{"formula": "MgO", "case": "(0001) film, roughly 11 Å in thickness, outermost Mg sites occupied by Zn", "xc": "DFT (LDA)", "ionization energy [eV]": 6.21}
{"formula": "PbCl2", "case": "sheet", "xc": "PW91", "electron affinity [eV]": 4.33}